DFT results

Crystal  Symmetry  Functional  Result
monoclinic BaBSe$_3$  P2$_1$/c, #14  r2SCAN+rVV10  mean Bader charge (Ba) 1.48 e; mean Bader charge (B) 0.87 e; mean Bader charge (Se) -0.78 e
SrCu3Ga2  P6/mmm  r2SCAN  mean Bader charge (Sr) 1.33 e; mean Bader charge (Cu) -0.38 e; mean Bader charge (Ga) -0.09 e
Sn4AsSe3  I4/mmm  r2SCAN+rVV10  mean Bader charge (Sn) 0.86 e; mean Bader charge (As) -0.79 e; mean Bader charge (Se) -0.89 e
tetragonal NiMnCaAs$_2$  I$\bar{4}$m2, #119  r2SCAN  mean Bader charge (Ca) 1.45 e; mean Bader charge (Mn) 0.75 e; mean Bader charge (Ni) -0.08 e; mean Bader charge (As) -1.06 e
tetragonal ZnCu$_2$CaBa$_2$O$_6$  P4/mmm, #123  r2SCAN+U  mean Bader charge (Ba) 1.55 e; mean Bader charge (Ca) 1.58 e; mean Bader charge (Cu) 1.05 e; mean Bader charge (Zn) 0.94 e; mean Bader charge (O) -1.29 e
monoclinic BiGa$_4$Ag  C2/m, #12  r2SCAN  mean Bader charge (Ag) -0.24 e; mean Bader charge (Ga) 0.07 e; mean Bader charge (Bi) -0.02 e
tetragonal VCeO$_4$  I4$_1$/amd, #141  r2SCAN+U  mean Bader charge (Ce) 2.27 e; mean Bader charge (V) 2.27 e; mean Bader charge (O) -1.13 e
orthorhombic Zn$_5$Au$_6$Pd  Cmmm, #65  r2SCAN  mean Bader charge (Pd) -0.13 e; mean Bader charge (Au) -0.50 e; mean Bader charge (Zn) 0.63 e
monoclinic Ge$_3$BrCl$_5$  C2/m, #12  r2SCAN+rVV10  mean Bader charge (Ge) 1.17 e; mean Bader charge (Br) -0.49 e; mean Bader charge (Cl) -0.60 e
orthorhombic TlAu$_3$Cs$_2$  Pmma, #51  r2SCAN  mean Bader charge (Cs) 0.74 e; mean Bader charge (Au) -0.48 e; mean Bader charge (Tl) -0.04 e
rhombohedral Ra$_2$PI  R$\bar{3}$m, #166  r2SCAN+rVV10  mean Bader charge (Ra) 1.39 e; mean Bader charge (P) -1.95 e; mean Bader charge (I) -0.83 e
Nb3AlC  Cmcm  r2SCAN  mean Bader charge (Nb) 0.79 e; mean Bader charge (Al) -0.47 e; mean Bader charge (C) -1.90 e